* V2MnCoO7 (space group #5): MACE-MPA-0 (machine-learned potential) atomic volume 13 Å^3/atom